Calculated properties

Calculations on a single Cu adatom on Ru(0001) with Pt in a quarter of its top layer with r2SCAN+rVV10 (remark: the program warned about an electronic state; the added element's arrangement is assumed) yield a distance to the nearest Ru atom (at the easiest hop's saddle) of 2.41 Å, a height above the clean surface's outermost atom (at the easiest hop's saddle) of 1.91 Å, a Bader charge (at the easiest hop's saddle) of 0.18 e and a magnitude of its Hirshfeld spin moment (at the easiest hop's saddle) of 0.00 μB.